Simulation summary

* interstitial H at the (101) twin boundary in C54 TiSi2, 1.24 solute atoms per nm², with a the shortest axis and c the longest: r2SCAN meta-GGA (remark: the solute's site lies off the boundary plane) nearest-neighbor H-Si distance (shortest) 1.79 Å, nearest-neighbor H-Ti distance (shortest) 1.84 Å, Bader charge q_B of the H impurity -0.67 e, change in grain boundary normal expansion with respect to the clean boundary 0.02 Å